ordered Ge0.4Si0.6 [#8] was studied in PBEsol, where its mean distance from Ge to its 4 nearest neighbours equals 2.424 Å. A neutral aluminum monovacancy (V_Al) (site 3 of 3) in ordered Al1.5Ga0.5O3 [#146] (simulation box of 40 atoms) was studied in PBEsol, where its mean outward shift of the defect site's first shell of neighbours equals 0.155 Å and its largest shift of a host atom equals 0.178 Å. Within PBE+D3(BJ), a 2D slab of tetradymite-type Sb2SeTe2 (1 monolayer) is found to have an ionization potential of 4.87 eV. In the lab, SiO2 (amorphous) shows an electron affinity of 0.9 eV (298 K). The (0001) surface plane of alpha-quartz silica [#154] (film thickness 11.0 Å) was studied in PBE+D3, where its electron affinity equals 4.79 eV. Within PBEsol, silicon-site gallium (Ga_Si) (site 1 of 2) in SnGe3Si2N8 [#6] (1 of 4 replaced) is found to have a lattice constant a of 7.976 Å, a lattice constant b of 3.094 Å, a lattice constant c of 8.112 Å, a mean distance from the doped site to its 4 nearest neighbours of 1.921 Å and a change in volume per atom of 2.645 %. Within HSE06@PBE, the (010) surface of monoclinic ZrO2 [P21/c] (10.5 Å film) is found to have an ionization potential of 4.85 eV. Within r2SCAN+rVV10, GeSnSiN4 [#8] (remark: doubtful: it includes the strain energy of another functional's geometry) is found to have an energy of mixing from GeSi2N4 and GeSn2N4 in the R3m structure of 69.02 meV/atom. Pt4Ni2Si3 [#38] was studied in AM05, where its density of states within about 0.4 eV of the Fermi level equals 0.226 states/eV per atom.